## rhombohedral bismuth indium oxide (Bi3InO6) [#148], point defect O(i), in the growth limit that most favours this defect
r2SCAN with HSE06 band edges results
remark: further charges may be stable
defect formation energy ΔHD,q (q = 0, EF = EV): 1.74 eV
defect formation energy ΔHD,q (q = -2, EF = EV): 3.83 eV

## 4H-SiC [P63mc], Nb on C's site, site 2a at 0 0 0.19, in the growth that favours it most
r2SCAN with HSE06 band edges results
defect formation energy ΔHD,q (q = +2, EF = EV): 6.02 eV
defect formation energy ΔHD,q (q = +1, EF = EV): 7.55 eV
defect formation energy ΔHD,q (q = 0, EF = EV): 9.86 eV
defect formation energy ΔHD,q (q = -1, EF = EV): 12.78 eV

## monoclinic Y2OS2 [#14], point defect V(S), 4e site, x = 0.42, y = 0.22, z = 0.47, in the growth limit that most favours the defect
r2SCAN with HSE06 band edges results
remark: further charges may be stable
defect formation energy ΔHD,q (q = +2, EF = EV): -3.05 eV
defect formation energy ΔHD,q (q = +1, EF = EV): -0.89 eV
defect formation energy ΔHD,q (q = 0, EF = EV): 1.91 eV

## orthorhombic barium yttrium telluride (BaY2Te4) [#62], point defect N(Te), Wyckoff 4c, x = 0.09, y = 0.25, z = 0.58, in the chemical potential limit that most favors the defect
r2SCAN+rVV10 with HSE06 band edges results
defect formation energy ΔHD,q (q = 0, EF = EV): 2.14 eV
defect formation energy ΔHD,q (q = -1, EF = EV): 2.17 eV

## hexagonal dysprosia, point defect C(O), 1a (0, 0, 0), allowed μi giving the lowest defect ΔHf
r2SCAN with HSE06 band edges results
remark: further charges may be stable
defect formation energy ΔHD,q (q = +4, EF = EV): -6.84 eV
defect formation energy ΔHD,q (q = +3, EF = EV): -4.56 eV
defect formation energy ΔHD,q (q = +2, EF = EV): -2.04 eV
defect formation energy ΔHD,q (q = +1, EF = EV): 0.52 eV
defect formation energy ΔHD,q (q = 0, EF = EV): 2.96 eV
defect formation energy ΔHD,q (q = -1, EF = EV): 5.72 eV

## tetragonal CeSiO4 (cerium(IV) silicate) [#141], point defect V(Ce), in the growth limit that most favours this defect
r2SCAN with HSE06 band edges results
defect formation energy ΔHD,q (q = +2, EF = EV): 8.68 eV
defect formation energy ΔHD,q (q = 0, EF = EV): 9.43 eV
defect formation energy ΔHD,q (q = -1, EF = EV): 10.76 eV
defect formation energy ΔHD,q (q = -2, EF = EV): 11.84 eV
defect formation energy ΔHD,q (q = -4, EF = EV): 14.59 eV

## monoclinic calcium indium fluoride (CaInF5) [#15], point defect H(i), in the growth limit that most favours this defect
r2SCAN with HSE06 band edges results
defect formation energy ΔHD,q (q = +1, EF = EV): -3.65 eV
defect formation energy ΔHD,q (q = 0, EF = EV): 1.43 eV
defect formation energy ΔHD,q (q = -1, EF = EV): 7.42 eV

## monoclinic RhSbP [#14], point defect V(Sb), in the growth limit that most favours this defect
r2SCAN with HSE06 band edges results
remark: further charges may be stable
defect formation energy ΔHD,q (q = +3, EF = EV): 3.13 eV
defect formation energy ΔHD,q (q = 0, EF = EV): 2.94 eV
defect formation energy ΔHD,q (q = -1, EF = EV): 3.48 eV